Calculated properties

formula & system & theory & remark & result \\
\hline
SiH4/C54-TiSi2(131) (Si/Ti-terminated, axis convention a < b < c) & - & optB88-vdW//rev-vdW-DF2 & the same calculation in rev-vdW-DF2 missed its lab check; some starts fell apart, so it may be short-lived & adsorption energy ΔE_ads (exothermic negative) -1.02 eV \\
a-InZnO (In:Zn = 1:2) & Zn atom (bonded to 4 O and 1 H; to 4 O without the defect; 2.09 Å from the defect) at interstitial H (charge -1; as H on metal; nearest metals In at 1.8 Å, Zn at 1.9 Å, Zn at 2.1 Å, In at 2.9 Å and In at 2.9 Å) & HSE06 on r2SCAN geometries & such values missed their lab check; a learned potential made the glass; usually not the lowest form at this charge & electric quadrupole interaction constant C_Q(⁶⁷Zn) -14.8 MHz \\
diamond cubic silicon & complex of substitutional Ga and substitutional Au, spin state with total moment 1 μB for defect charge -1 and 0 μB for defect charge -2 & DD-r2SCAN & from an extrapolated curve; such barriers missed their lab check, and real ones can be far lower & classical barrier for hole capture at charge state -2 (configuration-coordinate diagram) 1.89 eV \\
tetragonal stannous oxide & Ru interstitial & HSE06 & an unsure finite-size correction; a lower state may be missing; a charge may not be stable; this method missed its lab check on levels & zero-phonon energy for hole capture at a centre of charge +1 0.18 eV; reorganisation energy λ for hole capture by a centre of charge +1 0.52 eV; classical barrier height E_b for nonradiative h⁺ capture at q = +1 0.05 eV \\